{"formula": "amorphous SiO2 with 4.1 OH per 100 Å² of surface", "case": "reaction OH* + AcOH → OAc* + H2O (AcOH = acetic acid), 10 Pa gas pressure, 1.45 nm² cell", "xc": "transition-state theory on optB88-vdW//r²SCAN+rVV10", "remark": "r2SCAN+rVV10 missed its lab check on sticking probabilities; one patch of a glass that a learned potential made; the slab has a lower form", "Arrhenius parameter E_a for the rate constant from the adsorbed state at 250 °C [eV]": 1.06, "log10 of the forward rate constant from the adsorbed state (s⁻¹) at 250 °C": 2.0, "log10 of the backward rate constant (s⁻¹) at 250 °C": 6.3, "base-10 logarithm of the reactive sticking coefficient, 250 °C": -5.3}